Simulation summary

Au2Ga2Sb (P6_3/mmc, #194)
functional: r2SCAN meta-GGA
bulk elastic modulus: 88 GPa

CaF6Rh (P312, #149)
functional: r2SCAN meta-GGA
bulk elastic modulus: 47 GPa

CaGaRh3Zn (P-6m2, #187)
functional: r2SCAN meta-GGA
bulk elastic modulus: 136 GPa

HoIn5Rh (P4/mmm, #123)
functional: r2SCAN meta-GGA
bulk elastic modulus: 81 GPa

B4ScZr (Immm, #71)
functional: r2SCAN meta-GGA
bulk elastic modulus: 220 GPa

C10H12S4 (P-1)
functional: r²SCAN+rVV10
bulk elastic modulus: 13 GPa

Ir5RhV2 (Amm2, #38)
functional: r2SCAN meta-GGA
bulk elastic modulus: 338 GPa

CuAu6 (P4/mmm)
functional: r2SCAN meta-GGA
bulk elastic modulus: 137 GPa

Cs4O4Ru (C2/m, #12)
functional: r²SCAN+rVV10
bulk elastic modulus: 32 GPa

As2La3Te (P-3m1, #164)
functional: r²SCAN+rVV10
bulk elastic modulus: 68 GPa

Ga2Ta (Cmcm, #63)
functional: r2SCAN meta-GGA
bulk elastic modulus: 152 GPa

Al5NiZr (P4/mmm, #123)
functional: r2SCAN meta-GGA
bulk elastic modulus: 117 GPa

CGa6Hf10 (P-31m, #162)
functional: r2SCAN meta-GGA
bulk elastic modulus: 134 GPa

Ag2LaMg2Sn2 (R-3m, #166)
functional: r2SCAN meta-GGA
bulk elastic modulus: 65 GPa

B3V (C2/m, #12)
functional: r2SCAN meta-GGA
bulk elastic modulus: 275 GPa

Ba2O6ScZr (Fm-3m, #225)
functional: r2SCAN meta-GGA
bulk elastic modulus: 142 GPa

BaPtSb2 (Cmcm, #63)
functional: r²SCAN+rVV10
bulk elastic modulus: 70 GPa

BaZnOSe (Cmcm)
functional: r2SCAN meta-GGA
bulk elastic modulus: 59 GPa

La3AsS2 (Immm)
functional: r²SCAN+rVV10
bulk elastic modulus: 81 GPa

Na3Eu(CO3)3 (Ama2)
functional: r2SCAN meta-GGA
bulk elastic modulus: 61 GPa

AsPd5Zn (P4/mmm, #123)
functional: r2SCAN meta-GGA
bulk elastic modulus: 164 GPa

AlCu2GaY (P4/nmm, #129)
functional: r2SCAN meta-GGA
bulk elastic modulus: 105 GPa

LaMnPdGe2 (I-4m2)
functional: r2SCAN meta-GGA
bulk elastic modulus: 100 GPa

AlBa5Zn4 (P4/mmm, #123)
functional: r2SCAN meta-GGA
bulk elastic modulus: 23 GPa